Computed values

crystal & space group & system & functional & remark & ⁶⁹Ga quadrupole coupling constant [MHz] & site spin magnetisation (Voronoi-cell integration) [electrons] \\
\hline
wurtzite GaN & P63mc & Al on Ga's site next to interstitial N, charge 0, spin 1/2, about C1 symmetry, nucleus: Ga with 4 N at 1.91 to 1.95 Å, 2.49 Å from the atom with the most spin & PBEsol on HSE06 geometries & - & 31.6 & 0.036 \\
β-gallium sesquioxide & - & vacant Ga site, charge -1, spin 1, on the Ga site with 4 O at a mean 1.84 Å, about C2h symmetry, nucleus: Ga with 6 O at 1.93 to 2.10 Å, 3.47 Å from the atom with the most spin, mean of 2 alike & r²SCAN on HSE06 geometries & - & 12.4 & -0.001 \\
InGaZnO4 & P2/m & Al on Zn's site next to interstitial O, Ga and Zn ordered in rows, charge 0, spin 1/2, about C1 symmetry, nucleus: Ga with 4 O at 1.82 to 1.91 Å, 3.43 Å from the atom with the most spin & PBEsol on HSE06 geometries & this charge is never the stable one & -29.9 & 0.002 \\